At the r2SCAN level, a neutral calcium-site vacancy (V(Ca)) in Ca2MgPt4Ge3 [C222] (30-atom cell) shows an electronic DOS in a window of about ±0.4 eV centered on the Fermi energy of 0.455 states/eV per atom. At the r2SCAN level, a substitutional phosphorus impurity at the oxygen site (P(O)) (next to 3 Ga and 1 Ni) in inverse spinel nickel gallate [Imma] (1 in 16) (remark: not the ground state) shows a substitution energy E_sub of 6.09 eV. At the PBEsol level, the double perovskite Ca2FeReO6 (010) surface (11.1 Å film) (remark: doubtful) shows a ⟨dNN⟩ of 1.954 Å, a film thickness (nucleus to nucleus) of 11.24 Å and a shortest interatomic distance of 1.734 Å. According to HSE06, Co3Pt2NiSi3 [P3m1] (remark: doubtful: it includes the strain energy of another functional's geometry) has a formation energy per atom of -0.33 eV atom⁻¹.